First-principles data

[r2SCAN+rVV10] CdPoAt [C2/m]: energy above the ground-state hull = 25 meV per atom, calculated density = 7.38 g/cm3, E_form (SOC) = -0.251 eV atom⁻¹
[r2SCAN+U] NiP2O7 [C2]: E_form = -1.77 eV atom⁻¹
[r²SCAN] MnV12Ge3 [Pmmm]: bulk elastic modulus = 179 GPa
[r2SCAN+rVV10] C15H15Cl5Cu5N3S3 [Cm]: bulk elastic modulus = 25 GPa